Computed values

the Boltzmann equation for a metal (r²SCAN, scaled by Ziman's formula, with PBEsol's spin-orbit correction) gives Rh3Sn2Ge (P-6, hexagonal) (spin-orbit: if heavy) a Ziman resistivity ρ_e-ph at T = 77 K (r²SCAN plus SOC correction, if any) of 2.25 μΩ-cm.

the Boltzmann equation for a metal (r²SCAN, scaled by Ziman's formula, with PBEsol's spin-orbit correction) gives Sc5Tl2O2 (P4/mmm, tetragonal) a Ziman resistivity ρ_e-ph at T = 77 K (r²SCAN plus SOC correction, if any) of 5.12 μΩ-cm.